Compound & Space group & System & Functional & Remark & Result \\
\hline
Br1 N1 Na2 & P-6m2 & - & LDA & - & density of states within about 0.2 eV of the Fermi level 0.299 states/eV per atom \\
Cd5 S2 Se4 Zn1 & P3m1 & - & PBE+D3 & - & mean electron mass 0.10 electron masses \\
MoTe2 & P21/m & -2.4% biaxial strain in the (001) plane, other dimensions held & LDA & - & density of states within about 0.4 eV of the Fermi level 0.367 states/eV per atom; energy relative to the unstrained cell 17.45 meV/atom; mean in-plane stress, positive in tension -4.971 GPa \\
AuAlMn2O6 & Pmm2 & at 5 GPa & PBEsol & - & volume 10.4 Å³ per atom \\
B1 FeO & - & -2% biaxial strain in the (001) plane & LDA & doubtful & density of states within about 0.2 eV of the Fermi level 0.966 states/eV per atom; spin polarisation near the Fermi level -47.20 % \\
Fe1 O8 Rb1 S2 & P-3m1 & - & r2SCAN & - & net moment 0.00 μB per atom \\
Ca3 O4 Zn1 & Pmm2 & - & PBE0@PBE & - & calculated smallest direct gap 4.468 eV \\
Eu2 Ga3 Ir1 & P63/mmc & - & PBE+U & - & net moment 2.38 μB per atom \\
Br1 In3 O4 & P4/mmm & at 4 GPa & PBE & doubtful & density of states within about 0.2 eV of the Fermi level 0.096 states/eV per atom \\
ordered Cd0.25Mg0.75S0.75Te0.25 & P3m1 & +2% biaxial strain in the (0001) plane, other dimensions held & r2SCAN & - & hole mass (harmonic mean over directions) 0.519 m_e; energy relative to the unstrained cell 7.049 meV/atom; mean in-plane stress, positive in tension 2.221 GPa \\
Ti2S3Se & P-3m1 & - & LDA & - & density of states within about 0.4 eV of the Fermi level 0.274 states/eV per atom \\
ordered Mg0.5Zn0.5O & R-3m & +1% biaxial strain in the (0001) plane & rigid-ion Morse (force field) & - & energy relative to the unstrained cell 2.084 meV/atom; mean in-plane stress, positive in tension 3.538 GPa \\
Nb1 Si4 Ti1 & Amm2 & - & LDA & - & volume 14.0 Å³ per atom \\
ordered Si0.125Ge0.875 & P-43m & +0.8% biaxial strain in the (111) plane & PBEsol & - & volume 22.9 Å³ per atom \\
Ba1 Mn1 Sb2 & I4/mmm & - & SevenNet-l3i5 (machine-learned potential) & - & energy of formation -0.48 eV per atom \\
Ba4 O12 Sn1 Zr3 & P4/mmm & -2% biaxial strain in the (001) plane & MACE-MPA-0 (machine-learned potential) & - & energy relative to the unstrained cell 12.36 meV/atom; mean in-plane stress, positive in tension -6.784 GPa \\
ordered Cd0.8Hg0.2Se0.4Te0.6 & Imm2 & -0.5% biaxial strain in the (100) plane & PBEsol & - & energy relative to the unstrained cell 0.420 meV/atom; mean in-plane stress, positive in tension -0.345 GPa \\
ordered Hf0.5Zr0.5N & C2/m & +0.8% biaxial strain in the (010) plane & MACE-MPA-0 (machine-learned potential) & - & energy relative to the unstrained cell 2.100 meV/atom; mean in-plane stress, positive in tension 3.479 GPa \\
ordered CdS0.4Se0.2Te0.4 & I-4m2 & +2.4% uniaxial strain along [001], other dimensions held & SevenNet-l3i5 (machine-learned potential) & - & energy relative to the unstrained cell 2.862 meV/atom; uniaxial stress, positive in tension 1.232 GPa \\
P2 Pt1 Sn3 & P1 & - & r2SCAN & - & density of states within about 0.4 eV of the Fermi level 0.128 states/eV per atom \\
As1 Ga1 Ni2 & Pmc21 & +3% shear strain between [010] and [001] & PET-OMat-S (machine-learned potential) & - & energy relative to the unstrained cell 3.414 meV/atom; shear stress 2.656 GPa \\
Ga1 I3 & - & 2D sheet & r2SCAN & - & lowest optical phonon at the zone centre (negative if imaginary) 44.85 cm⁻¹ \\
PtAl3 & P4/mmm & - & PET-OMat-S (machine-learned potential) & - & lowest optical phonon at the zone centre (negative if imaginary) 72.85 cm⁻¹ \\
ordered MgSn0.5Si0.5O3 & Cm & - & AM05 & doubtful & hole mass (harmonic mean over directions) 4.103 m_e \\
A15 Ta3Sn & - & - & PBEsol & - & density of states within about 0.2 eV of the Fermi level 1.165 states/eV per atom \\
O4 Si1 W1 & F-43m & - & MACE-MPA-0 (machine-learned potential) & - & elastic constant C11 69.94 GPa; elastic constant C12 84.80 GPa; elastic constant C44 -13.32 GPa \\
zinc-blende SnC & - & - & MACE-MPA-0 (machine-learned potential) & - & energy relative to the P63mc structure -2.02 meV/atom \\
GeZr4O10 & I4/mmm & - & MACE-MPA-0 (machine-learned potential) & without LO-TO splitting & top optical phonon 650 cm⁻¹ \\
ScAl2N3 & Cmc21 & - & RPBE & - & calculated smallest direct gap 3.052 eV \\
ordered Hf0.5Zr0.5S2 & - & 2D sheet, +3% uniaxial strain in its plane, at right angles to a shortest lattice vector, other dimensions held & PBE+SOC & - & ionization potential 6.43 eV \\
ordered Hg0.5Zn0.5S0.5Te0.5 & P3m1 & - & PET-OMat-S (machine-learned potential) & - & volume 28.2 Å³ per atom \\
O6 Pb2 Sn1 Ti1 & Fm-3m & - & AM05 & - & mean electron mass 0.30 electron masses \\